Calculated properties

When Ga2Y3N5 (R3m) is calculated with MACE-MPA-0 (machine-learned potential), the K0 is 99 GPa. When tetragonal WTi2B2 (P4/mbm, tetragonal) is calculated with PBEsol, the calculated bandgap energy is 0.0 eV. When CsKAuCl (R3m) is calculated with r2SCAN, the total (electronic + ionic) dielectric constant is 6. When BaMoSe4 (I41/a) is calculated with PBEsol (remark: doubtful), the direction-averaged optical dielectric constant is 9.639 and the directionally averaged long-wavelength refractive index is 3.105.